Computed values

Calculations on orthorhombic SnSiO4(100) in Pmn2_1 (film thickness 8.9 Å) with PBE+D3(BJ) (remark: doubtful: it includes the strain energy of another functional's geometry) yield a surface energy σ of 1.46 J/m2.
Calculations on trigonal TaNbCN(11-20) in P3m1 (film thickness 9.0 Å) with r²SCAN yield a surface energy σ of 3.07 J/m2.
With GGA-PBEsol, we obtain for rhombohedral TiNbCN(11-20) in R3m (film thickness 9.2 Å) a surface energy σ of 3.07 J/m2.
With GGA-PBE, we obtain for CuPt-ordered AlGaAs2(11-20) (film thickness 10.0 Å) (remark: doubtful: it includes the strain energy of another functional's geometry) a surface energy σ of 0.64 J/m2.
With r²SCAN, we obtain for rhombohedral Hg5S3Te2(11-20) in R3m (film thickness 8.8 Å) a surface energy σ of 0.08 J/m2.
With PET-OMAD-S (machine-learned potential), we obtain for the (10-10) surface of wurtzite ZnO in P63mc (8.4 Å film) a surface energy σ of 0.98 J/m2.
With GGA-PBEsol, we obtain for monoclinic GaAlNP(010) in Cm (film thickness 8.7 Å) a surface energy σ of 0.81 J/m2.
Calculations on tetragonal NbRu2Al(110) in P4/mmm (film thickness 4.3 Å) with GGA-PBE (remark: doubtful: it includes the strain energy of another functional's geometry) yield a surface energy σ of 2.15 J/m2.
With GGA-PBE, we obtain for monoclinic Sb2SeTe2(010) in Pm (film thickness 6.3 Å) a surface energy σ of 0.34 J/m2.
Calculations on alpha-lead difluoride(010) in Pnma (film thickness 7.7 Å) with GGA-PBE (remark: doubtful: it includes the strain energy of another functional's geometry) yield a surface energy σ of 0.37 J/m2.
Calculations on the (11-20) surface of In2Ga3PAs4 in R3m (8.2 Å film) with PET-OMAD-S (machine-learned potential) yield a surface energy σ of 0.59 J/m2.
Calculations on monoclinic Ga2Al2GeO8(001) in C2/m (film thickness 7.6 Å) with GGA-PBEsol yield a surface energy σ of 1.40 J/m2.
With GGA-PBE, we obtain for aluminium nitride(11-20) (film thickness 7.8 Å) a surface energy σ of 2.21 J/m2.
Calculations on the (11-20) surface of HfZrSe4 in R-3m (9.9 Å film) with r²SCAN yield a surface energy σ of -0.30 J/m2.
With EAM (force field), we obtain for monoclinic Fe3Ni4(001) in C2/m (film thickness 5.8 Å) a surface energy σ of 1.93 J/m2.
Calculations on monoclinic MgCdZn2O4(010) in Cm (film thickness 5.1 Å) with MACE-MPA-0 (machine-learned potential) yield a surface energy σ of 0.92 J/m2.
Calculations on rhombohedral MoSiC2(11-20) in R3m (film thickness 9.3 Å) with GGA-PBE yield a surface energy σ of 1.81 J/m2.
With PET-OMAD-S (machine-learned potential), we obtain for orthorhombic TaNbAsP(010) in Imm2 (film thickness 3.4 Å) a surface energy σ of 2.09 J/m2.
With PET-OMat-S (machine-learned potential), we obtain for tetragonal GdNiSi(100) in P4/nmm (film thickness 4.0 Å) a surface energy σ of 1.16 J/m2.
Calculations on wolfram(110) (film thickness 6.7 Å) with PW91 (remark: doubtful: it includes the strain energy of another functional's geometry) yield a surface energy σ of 3.36 J/m2. As measured, W (Im-3m) has a mean surface energy of 2.8 J/m² (solid-vapor surface).
With SCAN, we obtain for orthorhombic InAl2As3(010) in Imm2 (film thickness 6.2 Å) (remark: doubtful: it includes the strain energy of another functional's geometry) a surface energy σ of 0.88 J/m2.
Calculations on the (110) surface of NbCoPb in F-43m (10.6 Å film) with GGA-PBEsol yield a surface energy σ of 2.05 J/m2.
With r²SCAN, we obtain for the (100) surface of WMoSi4 in C2/m (15.8 Å film) (remark: doubtful: it includes the strain energy of another functional's geometry) a surface energy σ of 2.51 J/m2.
With GGA-PBEsol, we obtain for cubic cobalt metal(001) in Fm-3m (film thickness 13.9 Å) a surface energy σ of 2.96 J/m2. Measurements on Co (Fm-3m) find a mean surface energy of 2.282 J/m² (high temperature, near melting point).